Simulation summary

YPd3Zn2 (space group P63/mmc) by r2SCAN -> bulk elastic modulus 121 GPa
CuMg4Al9Si9O36 (space group #3) by r2SCAN -> bulk elastic modulus 128 GPa